When LaHfSbO6 (P312) (+1% biaxial strain in the (11-20) plane) is calculated with DFT (PBEsol), the onset of strong absorption (10 per μm) is 4.215 eV, the reflectance at 589 nm is 13.18 %, the refractive index at 589 nm is 2.140, the extinction coefficient at 589 nm is 0.000, the refractive index at 193 nm is 2.685 and the extinction coefficient at 193 nm is 0.737. When Cr8Ru (I4/mmm) (-3% biaxial strain in the (001) plane) is calculated with DFT (r2SCAN), the density of states within about 0.2 eV of the Fermi level is 0.887 states/eV per atom, the energy relative to the unstrained cell is 40.98 meV/atom and the mean in-plane stress, positive in tension is -19.70 GPa. We ran DSH on K2LiAlH6 (Fm-3m) and found that its theoretical smallest direct gap is 5.170 eV and its median energy of the optical transitions is 8.999 eV. When CaY3Al8 (R3m) (-2% biaxial strain in the (0001) plane) is calculated with r2SCAN+rVV10, the density of states within about 0.4 eV of the Fermi level is 0.496 states/eV per atom.